| Crystal | System | Functional | Mean length of its Zn-O bonds to the surface before the kick [Å] | net Bader charge of the kicked zinc atom prior to recoil [e] | Mean Bader charge on the bonded O neighbors before the kick [e] |
|---|---|---|---|---|---|
| unterminated wurtzite-phase ZnO(10$\bar{1}$0) | recoil ejection of Zn from the surface, Zn atom 0.34 Å below the topmost atom, with 3 Zn-O bonds to the surface, recoil along the outward surface normal, 1.34 nm² cell, 0 K | r2SCAN meta-GGA | 1.90 | 1.22 | -1.24 |